YNiIn2 (Cmcm) was studied in r2SCAN, where its 44 component of the elastic stiffness tensor in Voigt notation equals 55.8 GPa, its 55 component of the elastic stiffness tensor in Voigt notation equals 81.9 GPa and its 66 component of the elastic stiffness tensor in Voigt notation equals 38.9 GPa.
Within r2SCAN, RhPt3 (#123) is found to have a modulus of the Rh atomic spin moment with SO coupling of 0.95 Bohr magnetons and a total spin magnetic moment with spin-orbit coupling of 1.75 μB per formula unit.
Within r2SCAN, CoNiPd6 (#123) is found to have an interband imaginary permittivity ε″ at 0.5 eV of 82, an interband imaginary permittivity ε″ at 0.75 eV of 48, an interband imaginary permittivity ε″ at 1 eV of 44, an interband imaginary permittivity ε″ at 1.25 eV of 36, an interband imaginary permittivity ε″ at 1.5 eV of 29 and an interband imaginary permittivity ε″ at 2 eV of 19.
K2CaRhO4 (#10) was studied in HSE06, where its magnitude of the largest Rh magnetic moment within atomic spheres equals 0.57 Bohr magnetons and its magnitude of the largest O magnetic moment within atomic spheres equals 0.12 Bohr magnetons.
Within r2SCAN, ErNi4B (#191) is found to have an unscreened intraband plasma energy of 3.74 eV, a lowest of the three principal unscreened plasma energies of 2.94 eV, a lowest plasmon energy ħω_pl of 14.92 eV, a plasmonic FOM (−Re ε/Im ε) at 633 nm of 0.21, a solar absorptivity of the opaque material of 37 % and a visible light transmittance of a 10 nm film of 20 %.
La2Rh6Sb (C2/m) was studied in r2SCAN, where its calculated SOC-corrected band gap equals 0.00 eV.
Within r2SCAN+rVV10, C6H4N2O6 (P21/c) is found to have a distance to the convex hull of 518 meV per atom, an atomization energy per atom of 4.90 eV per atom and a mass density of 1.92 g/cm^3.
potassium tetrathiovanadate (#62) was studied in r2SCAN+rVV10 shifted to the HSE06 gap, where its calculated absorption onset relative to the band gap equals 0.19 eV, its direct absorption onset at α = 10 μm⁻¹ equals 2.92 eV, its direct absorption coefficient at 589 nm equals 0.00 per μm and its ideal PCE at 0.5 μm absorber thickness (direct transitions only) equals 7.0 %.